| formula | case | method | remark | result |
|---|---|---|---|---|
| bare monoclinic HfO2(-111) | one impact of a neutral 5 eV H atom, incident along the normal, aimed at a point 0.1 Å from the highest Hf atom, on a line that passes 1.69 Å from O at the top and 0.10 Å from Hf 0.9 Å below the top, slab at 0 K, depths below the host's highest atom, negative above it | r2SCAN molecular dynamics | one trajectory, not a mean | kinetic energy of the substrate at t = 12.5 fs 0.14 eV; kinetic energy of the substrate at t = 14.5 fs 0.14 eV; kinetic energy of the substrate at t = 16.5 fs 0.13 eV; kinetic energy of the substrate at t = 18.6 fs 0.11 eV; kinetic energy of the substrate at t = 61.4 fs 0.06 eV |
| gaseous BiH2 | name: bismuth dihydride | PBE0-D3(BJ)//ωB97X-D3(BJ) | - | adiabatic IP 8.25 eV |
| clean W(110) surface | RuO4 adsorbed, 1.13 nm² cell | transition-state theory on r2SCAN+rVV10 | a lower, reacted state exists | activation energy of non-dissociative desorption at 250 °C (Arrhenius) 9.55 eV; log10 of the desorption prefactor of the molecularly adsorbed species in s⁻¹ at 250 °C 17.8; log10(k_des/s⁻¹) for molecular desorption at 150 °C -95.9; log10(k_des/s⁻¹) for molecular desorption at 250 °C -74.1; log10(k_des/s⁻¹) for molecular desorption at 350 °C -59.4; log10(k_des/s⁻¹) for molecular desorption at 450 °C -48.8 |
| reaction BF2(OH2)(g) → BF(OH2)(g) + F(g) | - | CCSD(T)//ωB97X-D3(BJ) | not checked against measurements; a ligand is only loosely held, with no true bond | bond strength (BDE, 0 K) 4.87 eV |